gas-phase reaction Hdmap → CH3N(CH2)CH3 + CH3CHOH, Hdmap: 1-dimethylamino-2-propanol | ωB97M-V//PBE0-D3(BJ) (remark: not checked against measurements) | reaction enthalpy at 298 K 329.6 kJ/mol
RhH(CO)$_4$ + Si$_2$H$_6$ → Rh(SiH$_3$)(CO)$_4$ + SiH$_4$ (silylation, gas phase) | PBE0-D3(BJ)//ωB97X-D3(BJ) (remark: not checked against measurements) | reaction enthalpy at 298 K -38.9 kJ/mol
gas-phase reaction MoH2Cp2 → MoCp2 + H2 | ωB97M(2)//PBE0-D3(BJ) (remark: not checked against measurements) | reaction enthalpy at 298 K 135.1 kJ/mol
the gas-phase reaction MoO2Br2 + HOSiH2OSiH2OH → MoO(OSiH2OSiH2OH)(OH)Br2, second reactant: a molecular model of a pair of neighbouring silanols; surface modeled: silica | PW6B95-D3(BJ)//ωB97X-D3(BJ) (remark: not checked against measurements; the new group bends back onto the metal, which a surface may not allow) | reaction enthalpy at 298 K -54.0 kJ/mol
the gas-phase reaction In(OMe)3 + NH3 → In(NH2)(OMe)2 + MeOH | ωB97M(2)//PBE0-D3(BJ) (remark: not checked against measurements) | reaction enthalpy at 298 K 10.9 kJ/mol
gas-phase reaction WO2HCl → WO2 + HCl | CCSD(T)//PBE0-D3(BJ) (remark: not checked against measurements) | reaction enthalpy at 298 K 352.7 kJ/mol
ligand-exchange channel of the gas-phase TaF$_5$ + SiH$_3$N(CH$_3$)$_2$ reaction leading to Ta(N(CH$_3$)$_2$)F$_4$ + SiH$_3$F | r2SCAN-D4//ωB97X-D3(BJ) (remark: not checked against measurements) | reaction enthalpy at 298 K -25.8 kJ/mol
gas-phase reaction Nb(OEt)5 → Nb(OH)(OEt)4 + C2H4 | PBE0-D3(BJ) (remark: not checked against measurements) | reaction enthalpy at 298 K 73.0 kJ/mol | reaction entropy at 298 K and 1 bar 165 J/(mol K)